First-principles data

At the DFT-r2SCAN level, Al-site Ga (Ga_Al) in Al3N4Y in Cm (chemically ordered alloy, 2a site, 4 N neighbors, mean bond length 1.96 Å) (remark: this charge state isn't settled) shows a shortest Ga–N separation, defect charge +1 of 1.97 angstrom and a Δr(Ga) from the lattice site, q = +1 of 0.09 angstrom.